First-principles data

With MACE-MPA-0 (machine-learned potential), we obtain for tetragonal CdY2Ag intermetallic [P4/mmm] (under biaxial strain of +2.4% in the (001) plane, other dimensions fixed) a ΔE vs. the undeformed cell of 11.19 meV atom⁻¹ and a direction-averaged in-plane stress σip (positive for tension) of 2.818 GPa.